First-principles data

Compound  System  Method  Remark  Nuclear quadrupole coupling constant C_Q of ⁷¹Ga [MHz]  η (EFG)
non-crystalline InGaZnO4  Ga atom (neighbours O at 1.83, 1.87, 1.88 and 1.92 Å; nearest metal Zn at 2.89 Å; 2.22 Å from the defect) at an O vacancy (charge +2; the missing O was bonded to 2 In and 2 Ga; nearest metals Ga at 2.2 Å, In at 2.3 Å, Ga at 2.3 Å, In at 2.7 Å and Zn at 3.0 Å)  HSE06 on r2SCAN geometries  such values missed their lab check; a learned potential made the glass; includes a lasting rearrangement of the glass  58.4  0.14